DFT results

Calculations on Heusler Co₂NbSn(111) surface (terminated by a half-occupied layer of Sn over Co) with DFT (r2SCAN) yield a specific surface energy of 2.02 J/m2. With hybrid DFT (HSE06), we obtain for the point defect Va_O in Ga1 Nb1 O6 Sr2 in I4/m (site 4e at 0 0 0.25) (remark: further charges may be stable) a (+2/0) defect level above the top of the valence band of 3.54 eV, a (+2/0) defect level below the bottom of the conduction band of 1.42 eV, a (0/-1) defect level above the top of the valence band of 4.03 eV, a (0/-1) defect level below the bottom of the conduction band of 0.93 eV, a (-1/-2) defect level above the top of the valence band of 4.48 eV and a (-1/-2) defect level below the bottom of the conduction band of 0.47 eV. With r2SCAN+rVV10, we obtain for Ba1 Ni1 Sr2 in Cmcm a NN Ba–Ni separation of 2.97 angstrom and a NN Sr–Ni separation of 3.18 angstrom. With hybrid DFT (HSE06), we obtain for the (110) surface of YVO2(SeO3)2 in Aem2 (ending in O over O and O, from the bulk band edges) an electron affinity of 5.72 eV. With DFT (r2SCAN), we obtain for CuAu-ordered GaAlAs₂(112) surface (terminated by GaAlAs₂ over GaAlAs₂) a specific surface energy of 0.79 J/m2. With DFT (r2SCAN), we obtain for the Mo–Si exchange defect in D8m pentamolybdenum trisilicide (charge: 0) an energy required to interchange two atoms on nearby lattice sites of 2.45 eV. Calculations on O1 Sc3 Zn1(111) surface in Pm3̄m (terminated by a half-occupied layer of O over Sc₃Zn) with DFT (r2SCAN) yield a vertical relaxation of surface oxygen (negative towards the centre of the slab) of -0.26 angstrom. With DFT (r2SCAN), we obtain for As1 Ca2 O12 W2 Y1(116) surface in I4₁/a (terminated by O over O, O and O, from the bulk band edges) an electron affinity of 3.64 eV. Calculations on Si_Ge-Al_Ge in rutile germanium dioxide with hybrid DFT (HSE06) yield a (0/-1) defect level above the top of the valence band of 0.40 eV and a (0/-1) defect level below the bottom of the conduction band of 3.34 eV. With r2SCAN with HSE06 band edges, we obtain for Tl on Pb's site in Pb6B10O21 in P-1 (site 2i at 0.34 0.14 0.7, in the growth that favours it most) a formation energy at the VBM for charge state +1 of -0.28 eV, a formation energy at the VBM for charge state 0 of 1.11 eV and a formation energy at the VBM for charge state -1 of 2.22 eV. With DFT (r2SCAN), we obtain for the (010) surface of Hf2Al3 in Fdd2 (ending in half a plane of Hf over Al) a work function of 4.07 eV. Calculations on a self-trapped hole polaron in F6 Ga1 Hg1 Tl1 in P312 with DFT (r2SCAN) yield a polaron self-trapping energy of 1.09 eV, an E_t − E_v of 2.38 eV and an energy cost of the lattice distortion of 1.29 eV. With DFT (r2SCAN), we obtain for Ba2 F5(011) surface in Ibam (terminated by F over Ba and, on the other side, terminated by Ba over F) a mean specific surface energy of 0.47 J/m2 and a mean tensile surface stress τ (in-plane average) of 0.4 N/m. Calculations on the point defect W_Ta in corundum-type Mg₄Ta₂O₉ with r2SCAN with HSE06 band edges yield an unpaired-electron count n_unp at a net charge of +1 of 0.00, an unpaired-electron count n_unp at a net charge of 0 of 1, an unpaired-electron count n_unp at a net charge of -1 of 0.00 and an unpaired-electron count n_unp at a net charge of -2 of 1. With r2SCAN+U, we obtain for Al1 Fe1 La2 O6(101̄4) surface in R3̄ (terminated by 2 O over La₂FeAlO₂) a specific surface energy of 1.30 J/m2. With hybrid DFT (HSE06), we obtain for Cu1 O7 Se2 V1 in P2₁/c a calculated single-layer band gap of 2.83 eV. Calculations on Al on Mg's site in MgZnSe2 in R3m with DD-RSH-CAM yield a (+1/0) defect level above the top of the valence band of 3.54 eV and a (+1/0) defect level below the bottom of the conduction band of 0.04 eV. With r2SCAN with HSE06 band edges, we obtain for the point defect La_In in bixbyite indium oxide (site 24d at 0.28 0 0.25) a 0–0 transition energy for electron capture starting from charge state +1 of 2.09 eV, a reorganisation energy λ for electron capture by a centre of charge +1 of 0.74 eV, a ⟨ħω⟩ (e⁻ capture, initial q = +1) of 48 meV, a lower-bound estimate of the Huang–Rhys parameter S for electron trapping in charge state +1 of 15.4, a classical energy barrier to non-radiative electron capture by the defect in charge state +1 of 0.61 eV and an emission maximum assuming radiative electron capture by a center of charge +1 of 1.35 eV. With DFT (r2SCAN), we obtain for a neutral La vacancy in L12 LaSn3 in Pm-3m (La-rich) a formation energy E_f of 2.74 eV. Calculations on Caᵢ diffusion in silicon (Si) (diamond-cubic, q=+2) with RPA+ on r2SCAN's orbitals yield a three-dimensional diffusion barrier of 1.67 eV. Calculations on the point defect Eu_Sr in Ge1 O5 Sr3 in P4/ncc (site 4c at 0.25 0.25 -0.01, in the growth that favours it most) with r2SCAN with HSE06 band edges yield a formation energy ΔE_f with the Fermi level at the center of the bandgap of 0.10 eV. Calculations on O9 P2 Ti2(010) surface in P1̄ (terminated by a half-occupied layer of O over P, from the bulk band edges) with hybrid DFT (HSE06) yield an electron affinity of 5.86 eV. Calculations on Al3 C4 Y5(210) surface in P4/mbm (terminated by Al (out of AlC) over Y (out of Y₃Al), C (out of AlC) and C and, on the other side, terminated by Al (out of AlC) over Y₂Al (out of Y₃Al), C (out of AlC) and C) with DFT (r2SCAN) yield a mean specific surface energy of 1.51 J/m2 and a mean tensile surface stress τ (in-plane average) of 0.5 N/m. Calculations on the (112̄0) surface of lanthanum cobalt manganite (La₂CoMnO₆) in R3̄ (terminated by O over O and O, from the bulk band edges) with r2SCAN+U yield an ionization energy of 5.70 eV. Calculations on the (100) surface of B19 TiPt in Pmma (ending in TiPt over TiPt) with DFT (r2SCAN) yield a specific surface energy of 1.93 J/m2. Calculations on In_Cd-Cl_Te in zinc blende cadmium telluride with hybrid DFT (HSE06) yield a binding energy E_b (positive = bound) for Cl_Te⁺¹ + In_Cd⁺¹ -> (Cl_Te-In_Cd)⁺² of -0.43 eV and a binding energy E_b (positive = bound) for Cl_Te⁺¹ + In_Cd⁺¹ + 2 e⁻ -> (Cl_Te-In_Cd)⁰ of 0.63 eV. Calculations on Si on V's site in BiZn2VO6 in P-1 with hybrid DFT (HSE06) (remark: further charges may be stable) yield a (+1/0) defect level above the top of the valence band of 0.30 eV, a (+1/0) defect level below the bottom of the conduction band of 3.75 eV, a (0/-1) defect level above the top of the valence band of 0.81 eV and a (0/-1) defect level below the bottom of the conduction band of 3.23 eV. Calculations on the neutral point defect Va_Ge in Er4 Ge6 Rh7 in Im3̄m (Ge-rich) with DFT (r2SCAN) yield a formation energy E_f of 2.77 eV. With r2SCAN with HSE06 band edges, we obtain for Li on Ca's site in Ca6SnO8 in Fm-3m a (0/-1) defect level above the top of the valence band of 1.09 eV and a (0/-1) defect level below the bottom of the conduction band of 3.81 eV. Calculations on the point defect Sᵢ in K1 Nd1 S2 in R3̄m (in the growth that favours it most) with r2SCAN+rVV10 with HSE06 band edges (remark: further charges may be stable) yield a formation energy ΔE_f with the Fermi level at the center of the bandgap of 1.33 eV. Calculations on the point defect P_Se in Ba2 Se2 Te1 in I4/mmm with r2SCAN+rVV10 with HSE06 band edges yield a (0/-1) defect level above the top of the valence band of 0.77 eV and a (0/-1) defect level below the bottom of the conduction band of 1.20 eV. With DFT (r2SCAN), we obtain for Mg_Hf-Mg_Hf in hafnium oxide (HfO₂) in Pca2₁ (remark: Mg_Hf–Mg_Hf(-4) may not be converged) a (-2/-4) defect level above the top of the valence band of 1.14 eV.